Computed values

With HSE06 on r²SCAN geometries, we obtain for an O atom (bonded to 2 Ga and 1 Zn; to 2 Ga and 2 Zn without the defect; 1.22 Å from the defect) at an O vacancy with one H 2.1 Å away (charge +1; as H on metal; the missing O was bonded to 3 Ga; the metals nearest to the vacant site are Ga at 1.9 Å, Ga at 2.2 Å, Ga at 2.4 Å, Zn at 2.6 Å and Zn at 2.7 Å) in amorphous Ga-Zn-O with Ga:Zn = 1:2 (remark: such values missed their lab check; a learned potential made the glass) an oxygen-17 quadrupolar coupling C_Q of 5.10 MHz.